First-principles data

formula & case & functional & remark & forward activation barrier from the adsorbed reactant [eV] \\
\hline
reaction Mo(N(CH3)2)4(NH2)* → Mo(HN(CH3)2)(N(CH3)2)3(NH)* on Mo/N-terminated β-Mo2N(001) & - & rev-vdW-DF2 & this method missed its lab check & 1.19 \\
the reaction Rh(acac)* → Rh(CH3C(O)CHC(CH2)O)* + H* on Si-terminated MnP-type RhSi(011) (axes b < a < c) & acac: acetylacetonate & rev-vdW-DF2 & this method missed its lab check; the barrier may be too low, as DFT didn't follow the whole path; the top lies below the separated reactants or products & 0.48 \\